Within r2SCAN+rVV10, the (20-1) surface of InAgTeSe (No. 9) is found to have a surface energy per unit area of 0.42 J m-2. Within r2SCAN, the (001) surface of α-copper(II) niobate is found to have a surface energy per unit area of 0.88 J m-2. Within r2SCAN+rVV10, the (110) surface of zinc-blende magnesium selenide (No. 216) is found to have a surface energy per unit area of 0.64 J m-2. Within r2SCAN+rVV10, the (10-1) surface of Rh7Te10 (No. 2) is found to have a surface energy per unit area of 0.55 J m-2. Within r2SCAN, the (100) surface of Sc16MnAl47 (I4/mmm) is found to have a surface energy per unit area of 1.56 J m-2. Within r2SCAN, the (20-1) surface of Au6Ca (No. 15) is found to have a surface energy per unit area of 0.91 J m-2. Within PBEsol, the (104) surface of In4LaBa3 (No. 123) is found to have a surface energy per unit area of 0.59 J m-2. The (301) surface of AlLi2BO4 (No. 82) was studied in r2SCAN, where its surface energy per unit area equals 1.35 J m-2. The (110) surface of Mg3ZnTe4 (Pmn21) was studied in r2SCAN+rVV10, where its surface energy per unit area equals 0.42 J m-2. Within r2SCAN, the (100) surface of In8Cu7LiTe16 (No. 82) is found to have a surface energy per unit area of 0.35 J m-2. The (0001) surface of Hf2Se (P63/mmc) was studied in r2SCAN, where its surface energy per unit area equals 1.26 J m-2. The (021) surface of Sn4TiHf3O12 (No. 6) was studied in r2SCAN, where its surface energy per unit area equals 0.70 J m-2. The (121) surface of BeCd4Te5 (No. 82) was studied in r2SCAN+rVV10, where its surface energy per unit area equals 0.52 J m-2. The (114) surface of PdNi2 (No. 141) was studied in r2SCAN, where its surface energy per unit area equals 1.86 J m-2. Within LDA, the (101) surface of Y2Zr3Ge4 (Pnma) is found to have a surface energy per unit area of 1.69 J m-2. Within PBEsol, the (100) surface of Zn2Ag9Sr (No. 141) is found to have a surface energy per unit area of 1.00 J m-2. Within r2SCAN, the (211) surface of MgAs2 (I4122) (remark: may be polar) is found to have a surface energy per unit area of 0.66 J m-2. Within r2SCAN, the (131) surface of Zr3SiO (No. 63) is found to have a surface energy per unit area of 1.81 J m-2. The (101) surface of AgCuZnGeSe4 (I-4) was studied in r2SCAN+rVV10, where its surface energy per unit area equals 0.47 J m-2. The (111) surface of LiAl31 (Pm-3m) was studied in r2SCAN, where its surface energy per unit area equals 0.92 J m-2. The (11-21) surface of 8H-ZnS (P63mc) was studied in r2SCAN+rVV10, where its surface energy per unit area equals 0.78 J m-2. Within r2SCAN, the (10-13) surface of ZnAgZr (No. 194) is found to have a surface energy per unit area of 1.49 J m-2. The (011) surface of CaTm2Se4 (P2/m) was studied in r2SCAN, where its surface energy per unit area equals 0.61 J m-2. Within r2SCAN+U, the (301) surface of SrMn2F6 (Pnma) is found to have a surface energy per unit area of 0.56 J m-2. Within r2SCAN, the (213) surface of Al47Sc16Ca (No. 139) (remark: perhaps lowered by a distortion) is found to have a surface energy per unit area of 1.50 J m-2. The (10-10) surface of MgSc2N (No. 194) was studied in LDA, where its surface energy per unit area equals 1.34 J m-2. Within r2SCAN, the (10-11) surface of PbGeO3 (lead metagermanate) (No. 148) is found to have a surface energy per unit area of 0.31 J m-2. Within r2SCAN, the (100) surface of RhTa (No. 123) is found to have a surface energy per unit area of 2.79 J m-2. The (310) surface of LiTi4N4 (I4/m) was studied in r2SCAN, where its surface energy per unit area equals 1.45 J m-2. Within r2SCAN, the (210) surface of A15 V3Pd (Pm-3n) is found to have a surface energy per unit area of 2.45 J m-2. The (010) surface of SnPd2BaSb (No. 11) was studied in r2SCAN, where its surface energy per unit area equals 0.76 J m-2. Within PBEsol, the (10-14) surface of MoB3 (molybdenum triboride) (No. 166) is found to have a surface energy per unit area of 3.41 J m-2.